Simulation summary

According to HSE06, Hg2Zn4TeSSe4 (C2) (+2.4% shear strain between [100] and [010]) has a calculated energy gap of 1.3 eV.